[HSE06 on r2SCAN geometries] As-site-doped GaAs (F-43m) with 8.1×10²⁰ Si atoms per cm³ (3.7% of that sublattice), periodic array of neutral dopants, at the undoped r2SCAN lattice, no spin-orbit coupling (remark: not checked against measurements): Fermi level below the valence band edge (undoped host with as many holes in rigid bands) = 0.255 eV, density of states at the Fermi level (undoped host with as many holes in rigid bands) = 5e+21 per eV per cm³
[ωB97X-D3(BJ)] the transition state of the gas-phase reaction Mo(cyclo[CH2CHCHCHCHCHCH])(CO)2 + Si(NH2)4 → MoH(cyclo[CH2CHCHCHCHCHCH])(NHSi(NH2)3)(CO)2, singlet path; second reactant: a molecular model of an amino group; surface modeled: silicon nitride: H-N distance (breaking bond) = 1.68 Å, H-N Mayer bond order (breaking bond) = 0.13, Mo-H distance (forming bond) = 1.66 Å, Mo-H Mayer bond order (forming bond) = 0.59, Mo-N distance (forming bond) = 2.18 Å, Mo-N Mayer bond order (forming bond) = 0.55
[rev-vdW-DF2//r2SCAN+rVV10] amorphous Al2O3 with 7.2 OH per nm², reaction [C2H3O2]* + MoCp2H2 → H* + [C2H3O2]MoH(C5H5)2* (MoCp2H2 = bis(cyclopentadienyl)dihydridomolybdenum) at a full inhibitor layer of acetic acid (bound by AcOH + OH* → C2H3O2* + H2O; 5.4 per nm²), less one molecule per cell,, 1.11 nm² cell (remark: not checked against measurements; from a constrained structure, not a true saddle; one patch of a glass that a learned potential made; the reference layer relaxed to a lower form; the slab has a lower form): transition-state energy (relative to the separated reactants) = 1.46 eV, activation barrier (from the adsorbed state) = 2.13 eV
[HSE06 on r2SCAN+rVV10 geometries] polar orthorhombic (Pca21) Hf0.5Zr0.5O2 with Ge on 6.25% of the cation sites, stress-free, one quasi-random Hf15Zr15Ge2O64 cell, uniform polarization reversal through the tetragonal structure: calculated band gap (at the transition state) = 5.70 eV